Task: estimate the DFT (LDA) result for Y2InGaSe (Cm) (remark: doubtful: it includes the strain energy of another functional's geometry).
Answer: E_mix (ref. Y2Ga2Se and Y2In2Se, both R-3m) 14.67 meV/atom